At the r2SCAN level, LiBaBi in P63/mmc shows an atomic volume of 33.6 Å³ per atom.